Simulation summary

* ordered SiTe0.5S1.5 in Cm, #8: r2SCAN+D4 (remark: doubtful: the cell and its end members may not have kept one structure) energy of mixing from SiS2 and SiTe2 in the Ibam structure 26.30 meV/atom